Simulation summary

Task: estimate the PBEsol result for Re replacing Mo in Mo-Pt-Cu compound MoPt2Cu (P4/mmm) (1 of 8 replaced).
Answer: density of states N(E) averaged over approximately EF ± 0.4 eV 0.565 states/eV per atom

Task: estimate the PBEsol result for the K3H2F (100) surface (Immm) (7.7 Å thick).
Answer: ionization potential 3.5 eV

Task: estimate the MACE-MPA-0 (machine-learned potential) result for Sc2Mn2SiGe (Pmn21) (remark: not the ground state).
Answer: shear modulus (VRH average) 54.12 GPa, Young's modulus (Voigt–Reuss–Hill average) 134.8 GPa, maximum zone-centre vibrational frequency of the computational cell 323.0 1/cm, mixing energy relative to ScMnSi and ScMnGe in the Pnma structure 1.239 meV/atom, νH 0.245 and longitudinal sound velocity vl (polycrystalline) 5.602 km s⁻¹

Task: estimate the HSE06 result for Pb substituting for P in ZrP2S6 (P42/m) (1 in 8) (remark: doubtful: it includes the strain energy of another functional's geometry).
Answer: energy of substitution 2.9 eV